Calculated properties

## Ge5Si3 (P3m1), +3.6% uniaxial strain along [1-100]
PET-MAD-S 1.6 (machine-learned potential) results
E<sub>strain</sub>: 10.09 meV per atom
uniaxial stress σ (positive in tension): 4.181 GPa